crystal & case & theory & remark & standard deviation over atoms of the initial-state In 1s shift [eV] & lowest initial-state In 1s binding-energy shift (relative to their mean) [eV] & highest initial-state In 1s binding-energy shift (relative to their mean) [eV] \\
\hline
amorphous InGaZnO4 generated with a cooling rate of 3 K/ps & 24 In atoms, defect-free, melt-quenched sample 4 & r2SCAN & not checked against measurements; a learned potential made the glass & 0.28 & -0.49 & 0.50 \\
amorphous phase of In-Ga-Zn-O with 5:1:3 cation stoichiometry & 40 In atoms, defect-free, melt-quenched sample 2 & r2SCAN & not checked against measurements; a learned potential made the glass & 0.24 & -0.42 & 0.54 \\
amorphous In-Ga-Zn oxide (In:Ga:Zn = 1:2:1) & 18 In atoms, defect-free, quenched sample 4 & r2SCAN & not checked against measurements; a learned potential made the glass & 0.27 & -0.52 & 0.68 \\
amorphous phase of In-Ga-Zn-O with 1:1:2 cation stoichiometry & 18 In atoms, defect-free, melt-quenched sample 6 & r2SCAN & not checked against measurements; a learned potential made the glass & 0.30 & -0.52 & 0.56 \\